{"formula": "InSb", "sg": "F-43m", "case": "Si on In's site at the intrinsic stacking fault on (111), charge +1, relative to its site in the bulk on the polar fault's lower-energy side", "xc": "r²SCAN (VASP)", "remark": "not checked against measurements; the reference site may not be converged; uncertain by about 0.005 eV from the potential step across the fault", "site energy at 0.5 Å from the fault center toward the cation face (hexagonal stacking) [eV]": 0.010, "site energy at 3.3 Å from the fault center toward the anion face (hexagonal stacking) [eV]": 0.030, "E_site at d = 4.3 Å from the fault center (cation-face side, cubic layer) [eV]": 0.000, "E_site (cubic stacking, 7.1 Å from the fault midplane toward the anion face) [eV]": 0.017}
{"formula": "SiC (silicon carbide)", "sg": "No. 186", "case": "boron substituting for carbon at a (0001) quadruple Shockley-type stacking fault, (4,4) in Zhdanov notation,, 4H polytype, Zhdanov numbers counted towards the Si face, charge -1, relative to its cubic site in the bulk on the polar fault's lower-energy side", "xc": "HSE06 on r²SCAN geometries (VASP)", "remark": "not checked against measurements; uncertain by about 0.01 eV from the potential step across the fault", "site energy at 0.9 Å from the fault center toward the cation face (hexagonal stacking) [eV]": 0.199, "E_site (cubic stacking, 1.6 Å from the fault midplane toward the anion face) [eV]": 0.131}
{"formula": "Al3Sc", "sg": "Pm-3m", "case": "Pd on Al's site at the antiphase boundary on (111), with a shift of 1/2[1-10], relative to its site in the bulk", "xc": "RPBE on rescaled r²SCAN geometries (VASP)", "remark": "not checked against measurements", "relative energy of the site adjacent to 8 Al and 4 Sc atoms at a distance of 1.1 Å from the middle of the fault [eV]": 0.243, "relative energy of the site adjacent to 9 Al and 3 Sc atoms at a distance of 1.1 Å from the middle of the fault [eV]": 0.115}
{"formula": "GaAs", "sg": "F-43m", "case": "Sb on Ga's site at the extrinsic stacking fault on (111), charge 0, relative to its site in the bulk", "xc": "PBEsol on rescaled r²SCAN geometries (VASP)", "remark": "not checked against measurements", "E_site (cubic stacking, 1.2 Å from the fault midplane toward the anion face) [eV]": -0.165, "site energy at 2.0 Å from the fault center toward the cation face (hexagonal stacking) [eV]": -0.089, "E_site at d = 5.3 Å from the fault center (cation-face side, cubic layer) [eV]": -0.170}
{"formula": "Cu", "sg": "Fm-3m", "case": "solute Si on the (111) surface, unreconstructed, with the B step (close-packed, with a triangular microfacet), on the vicinal (332) surface with terraces 11.7 Å wide, one Si per 7.6 Å of step, relative to Si in place of a top-layer Cu atom in the terrace's middle", "xc": "r²SCAN+rVV10 on rescaled PBEsol geometries", "remark": "not checked against measurements; sensitive to the k-mesh", "E_site (solute replacing Cu at the step edge) [eV]": -0.06, "substitutional site energy at a surface-layer Cu position at the step bottom [eV]": 0.28, "energy of the adatom site at the step, with the extra Cu atom at its bulk chemical potential [eV]": 0.45, "terrace adatom site energy E_site (bulk reference for the extra host Cu atom) [eV]": 1.39}
{"formula": "Si (silicon)", "sg": "No. 227", "case": "zirconium at a substitutional silicon site at the extrinsic stacking fault on the (111) plane, charge 0, relative to its site in the bulk", "xc": "r²SCAN (VASP)", "remark": "not checked against measurements; a lower structure may be missing", "site energy at 1.2 Å from the fault center (cubic stacking) [eV]": -0.521, "segregation energy in a hexagonally stacked layer 2.0 Å from the fault centre [eV]": 0.069, "segregation energy in a hexagonally stacked layer 4.3 Å from the fault centre [eV]": 0.055, "site energy at 5.1 Å from the fault center (cubic stacking) [eV]": -0.516, "site energy at 13.8 Å from the fault center (cubic stacking) [eV]": 0.001}
{"formula": "Ge (germanium)", "sg": "No. 227", "case": "substitutional Bi solute on the Ge site at a coherent (111) twin boundary, charge +1, relative to its site in the bulk", "xc": "HSE06 on r²SCAN geometries (VASP)", "remark": "not checked against measurements", "segregation energy in a hexagonally stacked layer 1.2 Å from the fault centre [eV]": -0.063, "site energy at 2.1 Å from the fault center (cubic stacking) [eV]": -0.017}
{"formula": "InP", "sg": "F-43m", "case": "interstitial Na at the intrinsic stacking fault on (111), charge +1, relative to its lowest site in the bulk on the polar fault's lower-energy side", "xc": "r²SCAN (VASP)", "remark": "not checked against measurements; uncertain by about 0.005 eV from the potential step across the fault", "site energy at 1.7 Å from the fault center toward the cation face, next to 3 P and 3 In [eV]": -0.275, "relative defect energy ΔE at a site with 3 phosphorus and 3 indium neighbours, 1.8 Å from the fault mid-plane on the anion-face side [eV]": -0.260, "relative energy of the site coordinated by 4 P, 4.7 Å from the fault centre towards the anion-terminated face [eV]": 0.023, "site energy at 4.7 Å from the fault center toward the cation face, next to 4 In and 6 P [eV]": 0.153, "site energy at 5.6 Å from the fault center toward the cation face, next to 4 P [eV]": -0.001, "site energy at 11.6 Å from the fault center toward the cation face, next to 4 In and 6 P [eV]": 0.160}
{"formula": "GaP (gallium phosphide)", "sg": "No. 216", "case": "substitutional C on the Ga site at the (111) intrinsic stacking fault, charge +1, relative to its site in the bulk on the polar fault's lower-energy side", "xc": "PBEsol on rescaled r²SCAN geometries (VASP)", "remark": "not checked against measurements; uncertain by about 0.005 eV from the potential step across the fault", "site energy at 0.4 Å from the fault center toward the cation face (hexagonal stacking) [eV]": 0.011, "site energy at 2.8 Å from the fault center toward the anion face (hexagonal stacking) [eV]": 0.066, "E_site at d = 3.6 Å from the fault center (cation-face side, cubic layer) [eV]": -0.028}
{"formula": "Al (aluminum)", "sg": "No. 225", "case": "substitutional Ni on the Al site at the (111) intrinsic stacking fault, relative to its site in the bulk", "xc": "r²SCAN (VASP)", "remark": "not checked against measurements", "segregation energy in a hexagonally stacked layer 1.2 Å from the fault centre [eV]": 0.061, "site energy at 3.5 Å from the fault center (cubic stacking) [eV]": 0.082, "site energy at 5.8 Å from the fault center (cubic stacking) [eV]": -0.033, "site energy at 10.4 Å from the fault center (cubic stacking) [eV]": -0.014}
{"formula": "Ag (silver)", "sg": "No. 225", "case": "substitutional Sb on the Ag site at the (111) intrinsic stacking fault, relative to its site in the bulk", "xc": "RPBE on rescaled r²SCAN geometries (VASP)", "remark": "not checked against measurements", "segregation energy in a hexagonally stacked layer 1.2 Å from the fault centre [eV]": -0.032, "site energy at 3.6 Å from the fault center (cubic stacking) [eV]": -0.010}
{"formula": "GaSb (gallium antimonide)", "sg": "No. 216", "case": "Ge substituting for Sb at the (110) antiphase boundary, charge -1, relative to its site in the bulk", "xc": "PBEsol on rescaled r²SCAN geometries (VASP)", "remark": "not checked against measurements", "relative energy of the site adjacent to 3 Ga and 1 Sb atoms at a distance of 1.2 Å from the middle of the fault [eV]": -0.101, "segregation energy at a site with 4 gallium neighbours, 3.2 Å from the fault centre [eV]": 0.019}